crystal  case  method  remark  result
tetragonal Zn₃P₂(001)/tetragonal AgIn₅Se₈(001) interface  -  r2SCAN+rVV10 with HSE06 band edges  -  valence band offset of Zn₃P₂ with respect to AgIn₅Se₈ 1.57 eV; conduction band offset of Zn₃P₂ with respect to AgIn₅Se₈ 1.56 eV
tetragonal AgAlSe₂(110)/orthorhombic LaAsTe(001) interface  -  r2SCAN+rVV10 with HSE06 band edges  -  valence band offset of AgAlSe₂ with respect to LaAsTe -1.12 eV; conduction band offset of AgAlSe₂ with respect to LaAsTe 0.74 eV
Cu3Au-type HfIr₃(110)/orthorhombic SrGd₂O₄(001) stack  -  r2SCAN+rVV10  -  shortest film–substrate distance 1.99 Å; potential step due to the interface dipole 1.63 eV
bixbyite Dy₂O₃(110)/trigonal Rb₂PtC₂(10-10) stack  -  r2SCAN+rVV10  -  W_sep 0.82 J/m^2; shortest film–substrate distance 2.52 Å; potential step due to the interface dipole 1.80 eV
platinum contact on beta-phase Ga₂O₃, Pt(110)/β-Ga₂O₃(100), with germanium on the gallium site at the interface  1.89×10¹⁴ cm⁻²  r²SCAN  a lone dopant may differ; an idealized interface; this method failed its lab check on Si and Ge  E_seg from bulk β-Ga₂O₃ -1.11 eV; Δφ_Bn, doped minus clean interface -0.26 eV
YScO₃–KTaO₃ heterointerface on a (001) KTaO₃ substrate  -  a dielectric-dependent hybrid + SOC  this method failed a lab check: barrier for electrons  conduction band offset of KTaO₃ with respect to YScO₃ -2.798 eV
cubic CuBr(100)/B3 BeTe(100) interface, lattice match 2  -  r2SCAN+rVV10 with HSE06 band edges  not checked against measurements  valence band offset of CuBr with respect to BeTe -0.14 eV; conduction band offset of CuBr with respect to BeTe -0.34 eV
cubic RhSi(110)/hexagonal LaZn₅(11-21) stack  -  r2SCAN+rVV10  -  W_sep 2.47 J/m^2; shortest film–substrate distance 2.32 Å; ΔΦ (RhSi relative to LaZn₅) 1.38 eV
Rh(111) on HfO2(−111) (baddeleyite structure)  -  r2SCAN+rVV10 with HSE06 band edges  -  φ_Bn 2.35 eV
Pm-3m Ni3Si(100) on F-43m AlP(100)  -  r2SCAN+rVV10  -  shortest film–substrate distance 2.14 Å; potential step due to the interface dipole -1.33 eV
Pm-3n Nb3Sn(110) on R-3c TeO3(01-12)  -  r2SCAN+rVV10  this method failed a lab check: work of separation  W_sep 4.08 J/m^2
LaGa₂ contact to ZnSe(001)  -  r2SCAN with HSE06 band edges  this method failed its lab check  φ_Bn 0.64 eV; φ_Bp 1.65 eV
F-43m BAs(111)B on Fm-3m K2PtCl6(111)  -  r2SCAN+rVV10 with HSE06 band edges  -  valence band offset of BAs with respect to K₂PtCl₆ 2.20 eV; conduction band offset of BAs with respect to K₂PtCl₆ 1.03 eV
monoclinic Cu₂SiSe₃(010)/B3 AlSb(110) interface  -  r2SCAN+rVV10 with HSE06 band edges  -  valence band offset of Cu₂SiSe₃ with respect to AlSb -0.02 eV; conduction band offset of Cu₂SiSe₃ with respect to AlSb -0.16 eV
crystalline W on top of a-HfO₂, with 2 interfacial O atoms per nm²  -  r²SCAN  a learned potential made the glass  vacuum work function of the electrode cleaved from the insulator 5.020 eV; ideal work of separation with unrelaxed surfaces 2.618 J/m^2
Ba₀.₅Sr₀.₅Zr₀.₂₅Sn₀.₇₅O₃–KNb₀.₅Ta₀.₅O₃ heterointerface on a (001) PrScO₃ substrate  -  a dielectric-dependent hybrid + SOC  this method failed a lab check: barrier for electrons  conduction band offset of KNb0.5Ta0.5O3 with respect to Ba0.5Sr0.5Zr0.25Sn0.75O3 -1.551 eV